crystal & space group & functional & remark & result & lab value \\
\hline
Li2ZnGeS4 & C2 & HSE06 & - & threshold energy for strong absorption (10 per micrometer) 4.303 eV; power reflection coefficient at 589 nm 15.79 %; 589 nm refractive index 2.319; k (589 nm) 0.000; 193 nm refractive index 2.969; k (193 nm) 1.244 & - \\
Ag2CaGeS4 & #23 & EV93 & - & threshold energy for strong absorption (10 per micrometer) 2.939 eV; power reflection coefficient at 589 nm 21.82 %; 589 nm refractive index 2.753; k (589 nm) 0.021; 193 nm refractive index 2.142; k (193 nm) 1.673 & - \\
BiRhS & #198 & PBE0 & - & threshold energy for strong absorption (10 per micrometer) 2.011 eV; power reflection coefficient at 589 nm 51.02 %; 589 nm refractive index 5.905; k (589 nm) 0.741; 193 nm refractive index 1.364; k (193 nm) 2.700 & - \\
BeAg2SiTe2Se2 & C2 & LDA & - & threshold energy for strong absorption (10 per micrometer) 1.912 eV; power reflection coefficient at 589 nm 37.69 %; 589 nm refractive index 3.903; k (589 nm) 1.009; 193 nm refractive index 1.685; k (193 nm) 2.079 & - \\
CdAg2GeS4 & #31 & HSE06 & - & threshold energy for strong absorption (10 per micrometer) 3.283 eV; power reflection coefficient at 589 nm 20.68 %; 589 nm refractive index 2.666; k (589 nm) 0.076; 193 nm refractive index 2.349; k (193 nm) 1.372 & - \\
K2Al2SeS3 & P1 & HSE06 & - & threshold energy for strong absorption (10 per micrometer) 5.345 eV; power reflection coefficient at 589 nm 10.08 %; 589 nm refractive index 1.930; k (589 nm) 0.000; 193 nm refractive index 2.733; k (193 nm) 0.849 & - \\
Cu2AgPS4 & #31 & HSE06 & - & threshold energy for strong absorption (10 per micrometer) 3.527 eV; power reflection coefficient at 589 nm 20.03 %; 589 nm refractive index 2.620; k (589 nm) 0.000; 193 nm refractive index 2.261; k (193 nm) 1.128 & - \\
Sc4SiGe3O14 & R-3m & r2SCAN & - & threshold energy for strong absorption (10 per micrometer) 5.146 eV; power reflection coefficient at 589 nm 12.74 %; 589 nm refractive index 2.110; k (589 nm) 0.000; 193 nm refractive index 2.446; k (193 nm) 1.114 & - \\
BaSrSn3O8 & Cm & PBEsol & - & threshold energy for strong absorption (10 per micrometer) 3.857 eV; power reflection coefficient at 589 nm 12.31 %; 589 nm refractive index 2.081; k (589 nm) 0.000; 193 nm refractive index 2.338; k (193 nm) 0.689 & - \\
Ga2BaB2O7 & #155 & PBEsol & - & threshold energy for strong absorption (10 per micrometer) 5.622 eV; power reflection coefficient at 589 nm 6.784 %; 589 nm refractive index 1.704; k (589 nm) 0.000; 193 nm refractive index 1.957; k (193 nm) 0.332 & - \\
BaN3Cl & #11 & RS-DDH & - & threshold energy for strong absorption (10 per micrometer) 6.888 eV; power reflection coefficient at 589 nm 8.157 %; 589 nm refractive index 1.800; k (589 nm) 0.000; 193 nm refractive index 2.325; k (193 nm) 0.000 & - \\
MgCa2TeS2 & #71 & optB88-vdW & - & threshold energy for strong absorption (10 per micrometer) 3.093 eV; power reflection coefficient at 589 nm 22.63 %; 589 nm refractive index 2.815; k (589 nm) 0.008; 193 nm refractive index 2.039; k (193 nm) 2.321 & - \\
BaTeS3 & #62 & mBEEF & - & threshold energy for strong absorption (10 per micrometer) 2.570 eV; power reflection coefficient at 589 nm 27.11 %; 589 nm refractive index 3.173; k (589 nm) 0.000; 193 nm refractive index 2.385; k (193 nm) 1.454 & - \\
zircon-type VLuO4 & - & PBEsol & - & threshold energy for strong absorption (10 per micrometer) 3.616 eV; power reflection coefficient at 589 nm 17.48 %; 589 nm refractive index 2.437; k (589 nm) 0.000; 193 nm refractive index 2.267; k (193 nm) 1.491 & - \\
SnSTe & P21/c & HSE06+D3(BJ) & - & threshold energy for strong absorption (10 per micrometer) 2.327 eV; power reflection coefficient at 589 nm 28.61 %; 589 nm refractive index 3.287; k (589 nm) 0.198; 193 nm refractive index 1.946; k (193 nm) 1.924 & - \\
Ca4GeTe4S & I4 & r2SCAN & - & threshold energy for strong absorption (10 per micrometer) 2.766 eV; power reflection coefficient at 589 nm 26.83 %; 589 nm refractive index 3.149; k (589 nm) 0.002; 193 nm refractive index 1.730; k (193 nm) 1.939 & - \\
CsTlCu2Ti2Se6 & Pm & Hartree-Fock & - & threshold energy for strong absorption (10 per micrometer) 7.175 eV; power reflection coefficient at 589 nm 13.59 %; 589 nm refractive index 2.168; k (589 nm) 0.000; 193 nm refractive index 2.657; k (193 nm) 0.000 & - \\
Ca4GeTe5 & #139 & HSE06 & doubtful: the k-mesh, or the interpolation on it, may be too coarse & threshold energy for strong absorption (10 per micrometer) 2.015 eV; power reflection coefficient at 589 nm 47.84 %; 589 nm refractive index 5.026; k (589 nm) 1.493 & - \\
Cu2AlInS4 & C2 & HSE06 & - & threshold energy for strong absorption (10 per micrometer) 3.373 eV; power reflection coefficient at 589 nm 19.23 %; 589 nm refractive index 2.562; k (589 nm) 0.004; 193 nm refractive index 2.887; k (193 nm) 1.279 & - \\
TaGaSrO5 & #15 & PBEsol & - & threshold energy for strong absorption (10 per micrometer) 4.385 eV; power reflection coefficient at 589 nm 13.77 %; 589 nm refractive index 2.180; k (589 nm) 0.000; 193 nm refractive index 1.764; k (193 nm) 1.145 & - \\
Hg2Zn8S2Te5Se3 & C2 & mBJ & - & threshold energy for strong absorption (10 per micrometer) 2.371 eV; power reflection coefficient at 589 nm 24.56 %; 589 nm refractive index 2.942; k (589 nm) 0.243; 193 nm refractive index 2.088; k (193 nm) 2.071 & - \\
Bi2CaLi4 & #12 & r2SCAN & - & threshold energy for strong absorption (10 per micrometer) 2.118 eV; power reflection coefficient at 589 nm 39.02 %; 589 nm refractive index 4.280; k (589 nm) 0.442; 193 nm refractive index 0.818; k (193 nm) 1.840 & - \\
Y4N2SSe2 & #12 & HSE06 & - & threshold energy for strong absorption (10 per micrometer) 3.665 eV; power reflection coefficient at 589 nm 19.36 %; 589 nm refractive index 2.571; k (589 nm) 0.000; 193 nm refractive index 2.400; k (193 nm) 1.607 & - \\
ordered ZnSe0.125Te0.875 & #25 & r2SCAN & - & threshold energy for strong absorption (10 per micrometer) 2.829 eV; power reflection coefficient at 589 nm 26.78 %; 589 nm refractive index 3.139 & - \\
Fe2Si3Ge5As3P5 & P1 & PBEsol+U & - & threshold energy for strong absorption (10 per micrometer) 1.823 eV; power reflection coefficient at 589 nm 50.37 %; 589 nm refractive index 5.684; k (589 nm) 1.066; 193 nm refractive index 1.166; k (193 nm) 2.948 & - \\
ordered Zn0.2Cd0.8S & #82 & PBEsol & - & threshold energy for strong absorption (10 per micrometer) 2.825 eV; power reflection coefficient at 589 nm 21.55 %; 589 nm refractive index 2.699; k (589 nm) 0.281; 193 nm refractive index 2.043; k (193 nm) 1.834 & - \\
zinc-blende ScN & - & PBEsol & - & threshold energy for strong absorption (10 per micrometer) 2.562 eV; power reflection coefficient at 589 nm 25.48 %; 589 nm refractive index 3.039; k (589 nm) 0.001; 193 nm refractive index 1.813; k (193 nm) 2.488 & ScN (Fm-3m): refractive index = 2.46 \\
Bi2Sb2SeTe5 & #10 & B3LYP & - & threshold energy for strong absorption (10 per micrometer) 1.563 eV; power reflection coefficient at 589 nm 59.65 %; 589 nm refractive index 6.587; 193 nm refractive index 0.776; k (193 nm) 1.495 & - \\
ordered OsSi0.5Ge0.5 & #4 & HSE06 & - & threshold energy for strong absorption (10 per micrometer) 1.875 eV; power reflection coefficient at 589 nm 41.47 %; 589 nm refractive index 4.525; 193 nm refractive index 3.223; k (193 nm) 1.786 & - \\
MgO & Fm-3m & ωB97X & - & threshold energy for strong absorption (10 per micrometer) 11.95 eV; power reflection coefficient at 589 nm 3.959 %; 589 nm refractive index 1.497; k (589 nm) 0.000; 193 nm refractive index 1.547; k (193 nm) 0.000 & refractive index = 1.74 (periclase, visible light) \\
AgLaS2O8 & #164 & ωB97X & doubtful: the result may have an error that comes from the set-up or the analysis & threshold energy for strong absorption (10 per micrometer) 12.96 eV; power reflection coefficient at 589 nm 3.551 %; 589 nm refractive index 1.464; 193 nm refractive index 1.506 & - \\
CoRh3As4P4 & P1 & r2SCAN & - & threshold energy for strong absorption (10 per micrometer) 1.154 eV; power reflection coefficient at 589 nm 48.07 %; 589 nm refractive index 4.969; k (589 nm) 1.626; 193 nm refractive index 1.538; k (193 nm) 2.429 & - \\